Simulation summary

Task: estimate the DFT (PBEsol) result for Sn3P4 (P-43m, no. 215) (at a pressure of 2 GPa).
Answer: mean atomic volume 23.2 Å³ per atom

Q: What does DFT (PBEsol) give for Mg2Y2MnS6 (C2/m)?
A: The me* is 0.50 m0.

Q: What does DFT (r2SCAN) give for MgGa2GeN4 (Pmm2, no. 25) (lattice fixed to that of MgGa2SnN4)?
A: The calculated band gap is 0.95 eV.

Q: What does DFT (r2SCAN) give for TaNb4MoC3 (Cm, no. 8)?
A: The mean atomic volume is 13.8 Å³ per atom.

Q: What does MACE-MPA-0 (machine-learned potential) give for CdMg3Te4 (Pmm2, no. 25) (remark: without LO-TO splitting)?
A: The top zone-centre optical mode is 243 1/cm.

Task: estimate the hybrid DFT (HSE06) result for Fe5Ge2Si (Fmmm, no. 69) (remark: not the ground state).
Answer: total magnetic moment per atom 0.00 Bohr magnetons per atom

Q: What does PBEsol+DMFT give for VRu2HfN4 (P3m1, no. 156)?
A: The largest screened d-shell local moment in the paramagnetic phase is 0.227 Bohr magnetons, the max. instantaneous d moment is 1.625 Bohr magnetons and the effective mass enhancement is 1.183.

Task: estimate the PET-OMat-S (machine-learned potential) result for MoNi8 (I4/mmm, no. 139).
Answer: bulk modulus 210 GPa

Q: What does optB88-vdW give for CdGaBiTe (R3m)?
A: The mean atomic volume is 35.1 Å³ per atom.

Q: What does optB88-vdW give for Cs2UO4 (I4/mmm, no. 139) ((001) biaxial strain, ε = +0.75%)?
A: The elastic strain energy is 0.955 meV atom⁻¹ and the direction-averaged in-plane stress σip (positive for tension) is 1.123 GPa.

Task: estimate the HSE06+D3 result for ZrTiSnS6 (R-3, no. 148) (R-3 chemical order, 100% hetero-pairs).
Answer: calculated band gap 1.26 eV

Task: estimate the DFT (LDA) result for ZnAl2B6 (P63/mmc).
Answer: N(E) within ~0.4 eV of EF 0.119 states/eV per atom

Q: What does PET-MAD-S 1.6 (machine-learned potential) give for In5Br4I (C2/m)?
A: The wavenumber of the lowest-lying optical phonon at the Brillouin zone centre (negative if imaginary) is 22.32 1/cm.

Q: What does DFT (r2SCAN) give for AuCd-type MoIr (remark: doubtful: two programs disagree under PBEsol)?
A: The real refractive index (589 nm) is 5.026, the Im(ñ) at 589 nm is 3.036 and the Im(ñ) at 193 nm is 2.972.

Task: estimate the DFT (PBEsol) result for CrMoC2 (P-6m2, no. 187).
Answer: Debye temperature ΘD from the average sound velocity 887.9 K

Task: estimate the DFT (r2SCAN) result for Y4SeS2 (R-3m, no. 166).
Answer: mean atomic volume 24.2 Å³ per atom

Q: What does DFT (LDA) give for Pd5Ag (C2/m, no. 12) ((001) biaxial strain, ε = +1%)?
A: The mean atomic volume is 14.6 Å³ per atom.

Q: What does AM05 give for SrCuSe2 (Cmcm, no. 63) ((001) in-plane biaxial strain of +2.4%, no out-of-plane cell relaxation)?
A: The calculated band gap is 0.00 eV.

Q: What does DFT (PBEsol) give for Mg2Zn3S2Se3 (Imm2, no. 44)?
A: The calculated band gap is 1.85 eV.

Q: What does hybrid DFT (HSE06) give for KLiCd3O4 (Cm, no. 8)?
A: The volumetric mass density is 5.384 g/cm³, the mean nearest-neighbour distance is 2.162 Å, the unit cell dimension a is 11.89 Å, the b-axis lattice constant is 3.627 Å, the unit-cell parameter c is 8.666 Å and the conventional-cell β is 132.4 °.

Task: estimate the M11 result for BaCaCdSb2 (Cmc2_1, no. 36) (uniaxial [100] strain of +2%).
Answer: calculated minimum vertical band gap 5.335 eV

As measured, unstrained SnO (P4/nmm) has a smallest direct gap of 2.27 eV.
Q: What does hybrid DFT (HSE06) give for SnO (I4/m, no. 87) ((100) in-plane biaxial strain of +2.4%, no out-of-plane cell relaxation)?
A: The calculated minimum vertical band gap is 2.148 eV.

Q: What does vdW-DF3-opt2 give for TiW2Cu (P4mm, no. 99)?
A: The mean atomic volume is 14.8 Å³ per atom.

Task: estimate the DFT (PBEsol) result for Ti6NbAl5 (Cmmm).
Answer: mean atomic volume 16.0 Å³ per atom